DFT results

formula & space group & system & theory & remark & result \\
\hline
B-Ta2O5 & C2/c & Hf on Ta's site & DD-RSH-CAM & - & distance from the Hf atom to its nearest neighbour, O (charge +1) 1.94 Å; displacement of the Hf atom from the lattice site (charge +1) 0.25 Å; distance from the Hf atom to its nearest neighbour, O (charge 0) 1.98 Å; displacement of the Hf atom from the lattice site (charge 0) 0.19 Å; distance from the Hf atom to its nearest neighbour, O (charge -1) 1.94 Å; displacement of the Hf atom from the lattice site (charge -1) 0.03 Å \\
reaction CF3SH(g) → CF3(g) + SH(g) & - & parent molecule: trifluoromethanethiol & r2SCAN-D4//ωB97X-D3(BJ) & not checked against measurements & bond dissociation energy at 0 K 3.09 eV \\
initially bare C-type (bixbyite) In2O3(111) after 2-for-1 substitution of Cl for O at 6.8 O sites per square nanometer & - & simulation cell with a 1.78 nm² cross-section parallel to the surface & r2SCAN+rVV10 & a rebuilt layer, which a real surface needn't reach & shift of the vacuum level from the unmodified surface (against the potential deep in the slab) 1.28 eV \\
monolayer of GeS isostructural with SnS & - & -2% in-plane biaxial strain, relaxed starting from a polar phase & HSE06 on r2SCAN+rVV10 geometries & not checked against measurements & valence band maximum relative to the vacuum above (at Γ) -5.475 eV; conduction band minimum relative to the vacuum above (at Γ) -3.235 eV \\
O interstitial defect in amorphous InGaZnO4 & - & at a site where it rests at charge 0 as a peroxide ion, with O bonded to Ga at 1.88 Å, Zn at 1.98 Å, and O bonded to Zn at 2.02 Å, In at 2.45 Å, Fermi level at the conduction band minimum, against ½O2 & r2SCAN & a learned potential made the glass; not checked against measurements, and a related check on crystals missed; one site in one model; includes a lasting rearrangement of the glass & formation energy (charge -2) -1.21 eV \\
H2(ads) → 2 H(ads) on Rh(111) covered with 3.0 CH2CHCH2 nm⁻² & - & 1.01 nm² of surface per periodic cell & rev-vdW-DF2 & not checked against measurements; an adsorbed state may be short-lived; it may split as it lands & reaction energy (each species adsorbed separately) -0.70 eV \\
PCl3 on clean Co(0001) & - & adsorbed without dissociation, 1.19/nm² & r2SCAN+rVV10 & at best metastable, as a reacted form is lower in r2SCAN+rVV10 & shortest bond from adsorbate Cl to surface Co 2.61 Å; shortest bond from adsorbate P to surface Co 2.04 Å; largest change in P-Cl bond length on adsorption 0.087 Å \\
electron-impact ion-pair formation from gas-phase ZrCl3I giving ZrCl3⁺ and I⁻ & - & - & PBE0-D3(BJ)//ωB97X-D3(BJ) & not checked against measurements & thermochemical threshold energy at 0 K 8.26 eV \\
gas-phase dissociation SnCl3(OiPr)⁻ → SnCl3 + OiPr⁻ & - & - & ωB97M-V//ωB97X-D3(BJ) & not checked against measurements & dissociation energy at 0 K 3.64 eV \\
isolated neutral Cr–Cs atom pair & - & pair energy minus the sum of the isolated-atom energies, lowest state found & scalar-relativistic ωB97M-V & not checked against measurements & interaction energy (2.2 Å apart) 1.546 eV; interaction energy (2.4 Å apart) 0.475 eV; interaction energy (2.6 Å apart) -0.151 eV; interaction energy (2.8 Å apart) -0.535 eV; interaction energy (3 Å apart) -0.766 eV \\
PtAl2 & Fm-3m & interstitial Cl, under 1 bar of Cl2, if no compound forms & RPBE on rescaled r2SCAN geometries & not checked against measurements; a lower, broken-up form of the interstitial isn't counted & log10 of the solubility in Cl atoms per host atom (100 °C) -37.3; log10 of the solubility in Cl atoms per host atom (400 °C) -21.8; log10 of the solubility in Cl atoms per host atom (800 °C) -14.6 \\
Σ7 (111) twist grain boundary in diamond-cubic Ge & - & - & r2SCAN & may depend on the cell's size & shortest Ge-Ge distance 2.38 Å \\
reaction TiBr4(g) + 3/2 SiH4(g) → TiSi(s) + 1/2 SiBr2(g) + 3/2 H2(g) + 3 HBr(g) & - & - & ωB97M-V with measured sublimation enthalpies and rev-vdW-DF2's formation energy of the solid & this method missed its lab check & reaction enthalpy at 298 K 1.85 eV \\
(0001) face of beta-Si3N4 bearing 6.0 NH2 and 6.0 NH species per square nanometre & - & N atom (in AlClH2N; bonded to 2 H and Al; accepting an H bond from N, donating an H bond to N) of the adsorbed product of the step N-AlMeCl* + NH3 → N-AlCl(NH2)* + CH4 (earlier: AlMe2Cl monomer binds at N-H and loses Me as CH4), adsorbed at a surface density of 0.67 × 10¹⁴ per cm² & HSE06 ΔSCF on r2SCAN+rVV10 geometries & not checked against measurements; the product may have lower forms & core-level N 1s binding-energy shift (relative to N bonded to 3 H in gaseous NH3) -4.56 eV \\
AlSb & F-43m & interstitial C & r2SCAN+rVV10 & the spin is unsure; a lower state may be missing & local moment on the C atom (charge -1, in its PAW sphere) 0.05 μB \\
SiCl4 adsorbed on the Si-terminated C54 TiSi2(111) surface & - & - & r2SCAN+rVV10//rev-vdW-DF2 & the same calculation in rev-vdW-DF2 missed its lab check on binding energies & harmonic free energy of adsorption at 10 Pa (200 °C) 0.79 eV; harmonic free energy of adsorption at 10 Pa (300 °C) 1.02 eV; harmonic free energy of adsorption at 10 Pa (400 °C) 1.24 eV \\
H atom loss from gaseous AsO2H to form AsO2 & - & - & PBE0-D3(BJ)//ωB97X-D3(BJ) & not checked against measurements & bond dissociation energy at 0 K 2.34 eV \\
the reaction CH3NH* → CH2NH* + H* on Al-terminated Al3Ti(110) & - & - & rev-vdW-DF2 & this method missed its lab check & activation barrier from the adsorbed reactant 1.43 eV \\
α-quartz SiO2 & - & substitutional N on the O site, defect charge +1, C1 point symmetry & RPBE at r2SCAN's lattice & - & mean distance from N to 2 Si neighbours (for the defect's N) 1.775 Å \\
a-InGaZnO (In:Ga:Zn = 1:1:2) & - & O vacancy holding one H (charge 0; with one electron trapped on metals) & r2SCAN & not checked against measurements; a learned potential made the glass; such forms are almost never the stable ones; most sites may ionize in a larger cell & standard deviation of the whole ESR pattern from In, Ga and H hyperfine splittings (mean over 12 sites) 316.4 mT; standard deviation of the whole ESR pattern from In, Ga and H hyperfine splittings (lowest of 12 sites) 24.1 mT; standard deviation of the whole ESR pattern from In, Ga and H hyperfine splittings (highest of 12 sites) 600.1 mT; scatter (1σ) of the standard deviation of the whole ESR pattern from In, Ga and H hyperfine splittings (over 12 sites) 203.9 mT \\
the gas-phase reaction GaMe(OH)2 → GaMe(OH) + OH & - & - & a collision-limit estimate on ωB97M-V//PBE0-D3(BJ) & not checked against measurements & log10 of an upper bound on the high-pressure rate constant in s⁻¹ (200 °C) -29.6; log10 of an upper bound on the high-pressure rate constant in s⁻¹ (300 °C) -21.3; log10 of an upper bound on the high-pressure rate constant in s⁻¹ (400 °C) -15.4 \\
Al in place of one Sc atom 0.2 Å below the Al/Sc-terminated Al3Sc(111) surface & - & - & rev-vdW-DF2 & - & height of Al above the clean surface's top atoms 0.07 Å; displacement of Al from the lattice site 0.31 Å; distance from Al to the nearest Al 2.87 Å; Bader charge of Al 0.10 e; largest displacement of a host atom 0.09 Å \\
In_Hf near the a-HfO2/a-InGaZn4O7 interface & - & within a-HfO2, 0.7 Å beyond interface 1, first shell of 5 O & r2SCAN & one site in one model; shallow levels aren't counted & stable charge with the Fermi level at the VBM of amorphous InGaZn4O7 1 e; stable charge with the Fermi level at the CBM of amorphous InGaZn4O7 -1 e \\
first intermediate in the aqueous cleavage of the Si-O bond of Si(OSiH3)2F-OSiH3 (a cluster model of SiO2) by HF with acetic acid & - & 3 further explicit waters, etchant at 1 mol/L, its parts already together, associative path; at this point: adduct & ωB97M-V/SMD//B3LYP-D4 & - & Si-O Wiberg bond order (bond to the leaving group) 0.69; intrinsic atomic orbital charge on the central Si 1.93 e; intrinsic atomic orbital charge on the leaving O -1.02 e \\